| Crystal | Symmetry | System | Method | V/N [Å3/atom] |
|---|---|---|---|---|
| orthorhombic VRu$_{5}$ | #65 | - | HISS | 13.1 |
| monoclinic Mg$_{2}$Sb$_{2}$S$_{4}$BrCl | #8 | - | r²SCAN | 23.3 |
| triclinic CH$_{2}$N$_{4}$ | #1 | pressure: 6 GPa | rVV10 | 8.4 |
| W5MoN6 | P-62m | - | PET-OMat-S (machine-learned potential) | 10.3 |